Calculated properties

B2 NiGa, biaxially strained by -2% in the (110) plane
functional: SevenNet-0 (machine-learned potential)
energy relative to the unstrained cell: 5.901 meV/atom
mean in-plane stress, positive in tension: -4.097 GPa

BaPbN<sub>2</sub>C<sub>2</sub>S<sub>2</sub>Cl<sub>2</sub> in Pm, uniaxial strain ε = -1.6% along [010]
functional: DFT-PBEsol
energy relative to the unstrained cell: 0.480 meV/atom
uniaxial stress, positive in tension: -0.414 GPa

RuCoNi2Ge4 in Pm, +3% biaxial strain in the (001) plane, other dimensions held
functional: MACE-MPA-0 (machine-learned potential)
energy relative to the unstrained cell: 22.34 meV/atom
mean in-plane stress, positive in tension: 7.808 GPa

Fe<sub>2</sub>CoNi in P4/mmm, uniaxial strain ε = -0.75% along [100]
functional: rev-vdW-DF2
remark: doubtful: it includes the strain energy of another functional's geometry
energy relative to the unstrained cell: 0.572 meV/atom